Simulation summary

formula & space group & system & functional & remark & result \\
\hline
Ca2CoTeO6 & P21/c & (010) surface, 8.4 Å film & HSE06 hybrid DFT & - & total magnetic moment per atom 0.4 μB per atom \\
Cu3SeSCl2 & C2 & - & PBEsol+U & doubtful: it includes the strain energy of another functional's geometry & mixing enthalpy with respect to I213 Cu3Se2Cl2 and I213 Cu3S2Cl2 -1.176 meV atom⁻¹ \\